First-principles data

| Formula | Symmetry | Method | Result |
|---|---|---|---|
| Mg₂Y₃Ga | P3̄m1 | r²SCAN | density of states within about 0.2 eV of the Fermi energy 0.837 states/eV per atom; G_Hill 34.06 GPa; aggregate Young's modulus Y (VRH) 83.96 GPa; second-order elastic constant C11 112.2 GPa; second-order elastic constant C12 30.91 GPa; second-order elastic constant C13 16.00 GPa |
| LaV₂Si₂C | P4/mmm | RPA@r2SCAN | heat of formation -0.59 eV/atom |